Simulation summary

Q: What does DFT (r2SCAN) give for the In_Zn defect (site 3 of 3) in Zn6Te5Se (P31m, trigonal) (5.56% In-doped)?
A: The a is 7.429 Å, the unit-cell parameter c is 7.078 Å and the lattice volume change on a per-atom basis is 2.433 %.

Q: What does PET-MAD-S 1.6 (machine-learned potential) give for In3Ga3Al2Sb8 (Cm, monoclinic)?
A: The isotropic shear modulus μ (Hill approximation) is 23.88 GPa, the Hill-averaged Young's modulus is 60.99 GPa, the maximum zone-centre vibrational frequency of the computational cell is 306.8 cm⁻¹, the mixing enthalpy with respect to Amm2 Ga3AlSb4 and Amm2 In3AlSb4 is 11.97 meV/atom, the Voigt-Reuss-Hill Poisson ratio ν_VRH is 0.277 and the Vickers hardness (empirical model) is 3.605 GPa.